{"formula": "zirconium diselenide", "case": "two-dimensional (2D) nanosheet", "xc": "DFT (PBEsol)", "VBM depth below vacuum [eV]": 5.5}